DFT results

r2SCAN+rVV10//rev-vdW-DF2 predicts that atomic H adsorbed on Si-terminated, (111)-oriented C54-TiSi2 precovered with 15.4 × 10¹⁴ Si atoms/cm² (in-plane cell area 1.82 nm²) (remark: the same calculation in rev-vdW-DF2 missed its lab check on clean surfaces; the surface itself rearranges; the layer rearranges into a lower form than its reference; the layer is metastable; the clean surface's cell may differ in width) has a change in adsorbate binding energy from the clean surface (positive = weakened, negative = strengthened) of -0.21 eV.